Computed values

r2SCAN run on In3GaAl2PN5 (Cm, no. 8) finished: mean distance from the N site to its 4 nearest neighbours = 2.065 Å
HSE06 run on V7Co (I4/mmm, no. 139) finished: bulk modulus = 221 GPa